Simulation summary

BiSnSbTe$_4$ (R3m, no. 160), two-dimensional (2D) nanosheet, number of layers: 2
functional: LDA
cleavage energy: 0.30 J/m2